cubic Fe1 H6 Li2 Ni1 (space group Fm3̄m) | DFT (r2SCAN) | energy of formation: -0.1 eV per atom
rhombohedral In1 O2 Rb1 (space group R3̄m) | hybrid DFT (HSE06) | energy of formation: -1.5 eV per atom
orthorhombic Cl1 Se1 Tl3 (space group Pnma) | r²SCAN+rVV10 | energy of formation: -0.7 eV per atom
monoclinic P2 Se6 Zn2 (space group C2/m) | vdW-DF3-opt2 | energy of formation: -0.3 eV per atom
monoclinic Ca5 Mg1 P4 (space group Pm) | r²SCAN+rVV10 | energy of formation: -1.3 eV per atom
rhombohedral C4 Re1 Ti3 (space group R3̄m) | DFT (r2SCAN) | energy of formation: -0.6 eV per atom
SnGeBrF3 (space group P21) | r²SCAN+rVV10 | energy of formation: -1.9 eV per atom
Er4Hf3O12 (space group P-1) | DFT (r2SCAN) | energy of formation: -3.9 eV per atom
cubic Ga1 Li2 Zn1 (space group F4̄3m) | DFT (r2SCAN) | energy of formation: -0.3 eV per atom
Sb2Te3 (space group P-3m1) | optB86b-vdW | energy of formation: -0.1 eV per atom [measured: Sb2Te3 (rhombohedral, R-3m): formation enthalpy = -56.5 kJ/mol (298 K)]
tetragonal Fe1 O4 Zn3 (space group I4̄2m) | DFT (r2SCAN) | energy of formation: -1.5 eV per atom
BeCO3 (space group Cmc21) | DFT (r2SCAN) | energy of formation: -1.9 eV per atom [measured: BeCO3 (phase not stated): formation enthalpy = -245 kcal/mol (298.15 K)]
tetragonal As2 La1 Pd1 (space group P4/nmm) | DFT (r2SCAN) | energy of formation: -1.0 eV per atom
cubic Fe1 Sn1 W1 (space group F4̄3m) | DFT (r2SCAN) | energy of formation: 0.3 eV per atom
Bi(CN2)F (space group Pmmm) | hybrid DFT (HSE06) | energy of formation: -0.4 eV per atom
tetragonal Cl3 Rb1 (space group I4/mcm) | DFT (r2SCAN) | energy of formation: -1.2 eV per atom
ThSe (space group P4/nmm) | r²SCAN+rVV10 | energy of formation: -1.7 eV per atom
Na4CO4 (space group I-42m) | hybrid DFT (HSE06) | energy of formation: -1.3 eV per atom
tetragonal Os1 Si3 Sr1 (space group I4mm) | DFT (r2SCAN) | energy of formation: -0.4 eV per atom
TiCu2 (space group Cmcm) | DFT (r2SCAN) | energy of formation: -0.1 eV per atom
Y2Mg2Ru (space group I4/mmm) | r²SCAN+rVV10 | energy of formation: -0.2 eV per atom
monoclinic K1 O8 P2 Ta1 (space group C2/m) | r²SCAN+rVV10 | energy of formation: -2.7 eV per atom
ZrNbAlC (space group P-6m2) | DFT (r2SCAN) | energy of formation: -0.7 eV per atom
tetragonal Cu1 I2 La1 O1 (space group P4/nmm) | r²SCAN+D4 | energy of formation: -1.9 eV per atom
orthorhombic WO₂Cl₂·H₂O (space group Pmn2₁) | r²SCAN+rVV10 | energy of formation: -1.5 eV per atom
triclinic Cs1 S4 W2 (space group P1̄), NSP calculation | r²SCAN+rVV10 | energy of formation: -1.0 eV per atom
tetragonal H2 Hg1 Sc2 (space group I4/mmm) | DFT (PBEsol) | energy of formation: -0.7 eV per atom
cubic B3 Li1 N6 Sr4 (space group Im3̄m) | DFT (r2SCAN) | energy of formation: -1.3 eV per atom
tetragonal Ni2 Se2 Tl1 (space group I4/mmm) | DFT (r2SCAN) | energy of formation: -0.3 eV per atom
RePtB (space group R-3m) | DFT (r2SCAN) | energy of formation: -0.3 eV per atom
orthorhombic Al2 Ge1 P4 Zn1 (space group P222₁) | r²SCAN+rVV10 | energy of formation: -0.5 eV per atom
cubic Cu1 Li2 Pb1 (space group F4̄3m) | DFT (r2SCAN) | energy of formation: -0.2 eV per atom